- V4Fe2NiPtSn4 (I-4), on the lattice of Nb4Fe2NiPtSn4: r2SCAN bulk modulus K 108 GPa
- SrCoNi₄ (#187): PET-OMat-S (machine-learned potential) bulk modulus K 108 GPa
- In₄Al₂Sb₃As₃ (#115): PBEsol bulk modulus K 52 GPa
- Ti₄Al₃ (#191): EAM (force field) (remark: doubtful: it relaxed to a cell whose proportions differ from the given one's by over 8%) bulk modulus K 122 GPa
- Co₃In₂ (#164): PBEsol bulk modulus K 125 GPa
- Li₂CdSiS₂Te₂ (#5), same cell size and shape as Li₂ZnSiS₂Te₂: PBEsol bulk modulus K 44 GPa
- Zn2Cd2S3Se (Pmm2): MACE-MPA-0 (machine-learned potential) bulk modulus K 55 GPa
- IrNi₈ (#139): PBEsol bulk modulus K 240 GPa
- RbCl (Fm-3m), on the lattice of KCl: vdW-DF2 bulk modulus K 38 GPa; vs experiment: unstrained RbCl (rock salt, Fm-3m): bulk modulus = 15.58 GPa (298 K, isothermal, from single-crystal elastic constants, ultrasonic pulse)
- In₃AlNP₃ (#156): GFN1-xTB (tight binding) bulk modulus K 68 GPa
- Ca₄Se₃ (#166): r2SCAN bulk modulus K 40 GPa
- BeZnTe2 (Pm), Pm order with 58% unlike pairs: MACE-MPA-0 (machine-learned potential) bulk modulus K 54 GPa
- NaCu₂SbS₄ (#121): PET-MAD-S 1.6 (machine-learned potential) bulk modulus K 56 GPa
- Zr₂MoGe₂ (#127): PET-OMAD-S (machine-learned potential) bulk modulus K 155 GPa
- Sc₄ZrAu (#123): HSE06 bulk modulus K 68 GPa
- Mg₂CdZn₄O₇ (#160): MACE-MPA-0 (machine-learned potential) bulk modulus K 115 GPa
- 2H-silicon carbide (#186): r2SCAN bulk modulus K 228 GPa; vs experiment: SiC (phase not stated): bulk modulus = 230.2 GPa (Birch-Murnaghan fit to 68.4 GPa with K0' = 4, diamond anvil cell compression)
- Ca₂LuPt₇P₃ (#119): r2SCAN bulk modulus K 159 GPa
- Nb₂NiAs (#11): PBEsol bulk modulus K 211 GPa
- AgAuCu3In (P3m1): PET-OMat-S (machine-learned potential) bulk modulus K 112 GPa
- WFe₂Zn (#123): PET-OMat-S (machine-learned potential) (remark: doubtful: it relaxed to a cell whose proportions differ from the given one's by over 8%) bulk modulus K 141 GPa
- Hf₆GeSi (#200): PET-OMAD-S (machine-learned potential) bulk modulus K 114 GPa
- NaCl-type tin antimonide: PET-MAD-S 1.6 (machine-learned potential) bulk modulus K 57 GPa
- PdIn (#63): r2SCAN bulk modulus K 103 GPa